Relaxed structures from a DFT study of the aqueous oxidation of the Si-Ge bond of Si(GeH3)2(OH)-GeH3 (a cluster model of SiGe) by H2O2 with NH3; 3 further explicit waters, its parts already together, multistep oxidation

They can include metastable forms and fragments. Learned potentials proposed many of the starting structures.

The reactants' complex (3 Ge, 21 H, 1 N, 6 O and 1 Si atoms, singlet), relaxed in B3LYP-D4 in a continuum of water:
32
pbc="F F F"
O -0.19 0.132 0.194
Si -0.554 0.136 1.777
Ge -2.92 0.349 2.145
Ge 0.53 1.948 2.926
Ge 0.153 -1.907 2.833
O 1.202 2.035 -0.878
O 2.502 1.418 -1.009
N 1.185 -1.813 -0.989
O -2.01 0.148 -1.707
O 1.948 -0.143 -3.171
O -0.547 0.497 -3.968
H 0.652 1.308 -0.43
H -3.273 0.337 3.651
H -3.711 -0.807 1.485
H -3.483 1.666 1.558
H 2.069 1.884 2.78
H 0.217 1.932 4.442
H 0.085 3.329 2.387
H -0.169 -1.927 4.346
H 1.678 -2.13 2.688
H -0.536 -3.144 2.206
H -0.645 1.432 -4.205
H 2.404 0.895 -1.846
H 1.964 -2.141 -0.409
H 1.555 -1.38 -1.859
H 0.621 -1.064 -0.461
H -1.346 0.122 -0.953
H -2.456 -0.712 -1.683
H 1.06 0.119 -3.539
H 2.531 -0.285 -3.932
H -1.104 0.377 -3.153
H 0.587 -2.61 -1.224

The products' complex (3 Ge, 21 H, 1 N, 6 O and 1 Si atoms, singlet), relaxed in B3LYP-D4 in a continuum of water:
32
pbc="F F F"
O 1.215 -0.124 -0.268
Si 0.133 -1.256 0.103
Ge -0.031 -2.904 -1.637
Ge 0.711 -2.295 2.199
Ge -2.335 0.186 1.559
O 0.927 0.881 -2.707
O -1.409 -0.631 0.213
N 0.819 2.404 0.567
O -1.644 3.21 -0.601
O 3.586 -0.089 0.97
O -1.79 0.939 -2.124
H 1.194 0.213 -3.356
H -0.487 -2.284 -2.981
H -1.042 -4.028 -1.301
H 1.325 -3.601 -1.91
H 0.676 -1.293 3.38
H -0.226 -3.466 2.584
H 2.147 -2.872 2.155
H -3.503 0.876 0.846
H -2.789 -0.929 2.512
H -1.381 1.177 2.241
H 1.106 0.464 -1.812
H 1.587 2.996 0.24
H 0.979 1.393 0.256
H 0.781 2.447 1.59
H -0.086 2.753 0.174
H -1.771 2.417 -1.183
H -2.356 3.151 0.055
H 2.704 -0.131 0.504
H 3.58 -0.855 1.563
H -1.758 0.322 -1.361
H -0.863 0.93 -2.466

An intermediate (3 Ge, 21 H, 1 N, 6 O and 1 Si atoms, singlet), relaxed in B3LYP-D4 in a continuum of water:
32
pbc="F F F"
O 0.37 1.307 -0.224
Si -1.167 0.577 -0.336
Ge -2.785 1.481 -1.869
Ge -1.831 2.226 1.504
Ge -1.845 -1.271 1.083
O -0.593 -0.736 -1.481
O -0.069 -0.252 -2.764
N 1.731 0.27 2.008
O 2.963 -1.568 0.263
O 0.891 -2.9 -0.795
O 2.428 0.212 -1.738
H 1.078 0.976 -0.823
H -4.156 1.628 -1.16
H -2.407 2.915 -2.326
H -3.048 0.669 -3.165
H -3.287 2.177 2.077
H -1.677 3.737 1.113
H -0.958 2.138 2.805
H -0.921 -1.339 2.33
H -3.265 -0.987 1.638
H -1.885 -2.711 0.506
H 1.055 -0.173 2.641
H 0.892 -0.143 -2.564
H 1.214 0.821 1.285
H 2.279 -0.466 1.508
H 2.356 0.878 2.546
H 3.758 -2.112 0.371
H 0.331 -2.119 -1.051
H 0.338 -3.401 -0.176
H 2.807 -0.408 -1.069
H 2.244 -2.176 -0.064
H 3.161 0.749 -2.074
